DFT results

Calculations on P21/c-phase ZrO$_2$ with 6.25% of cation sites Ga, 6.25% of cation sites Sc and 3.12% of O sites vacant to compensate charge (stress-free, one quasi-random Zr28Ga2Sc2O62 cell) with r²SCAN+rVV10 (remark: not checked against measurements) yield a shortest edge of the pseudocubic cell of 5.143 Å, a middle edge of the pseudocubic cell of 5.187 Å and a longest edge of the pseudocubic cell of 5.284 Å.
With harmonic transition-state theory on optB88-vdW//rev-vdW-DF2, we obtain for the dissociation step *SiHOH → *OH + *SiH on the (321) facet of Mo (remark: the same calculation in rev-vdW-DF2 missed its lab check on barriers; further bonds break past the saddle) a log10 of the forward rate constant in s⁻¹ (200 °C) of 10.2, a log10 of the forward rate constant in s⁻¹ (300 °C) of 10.6, a log10 of the forward rate constant in s⁻¹ (400 °C) of 10.8 and a log10 of the backward rate constant in s⁻¹ (300 °C, per site at unit coverages) of 3.9.
With r²SCAN ΔSCF on HSE06 geometries, we obtain for an O atom (bonded to 1 Ge at 1.74 Å and 2 Hf at 2.18 to 2.20 Å; 1.1 Å into the amorphous HfO2 from the interface) in a stack of HfO$_2$ film on the Ge(001) substrate (remark: atoms' shifts narrowly missed their lab check; one small model of the interface) a core-level O 1s binding-energy shift (relative to the mean line inside the amorphous HfO2) of 0.75 eV.
With RPBE, we obtain for Ru6 cluster adsorbed on clean NiAl(110) (lowest form found, unreacted with the surface) (remark: the same calculation in r2SCAN+rVV10 missed its lab check; a larger cell may hold a lower, longer shape) a binding energy per atom against isolated adatoms (positive if bound) of 0.78 eV, an energy to detach one atom as an isolated adatom of 0.79 eV, an energy per atom relative to the bulk metal of 1.30 eV, a binding energy per atom against free atoms (positive if bound) of 4.68 eV, an energy to split into adsorbed clusters of 4 and 2 atoms of 1.02 eV and an energy to split into adsorbed clusters of 3 and 3 atoms of 2.35 eV.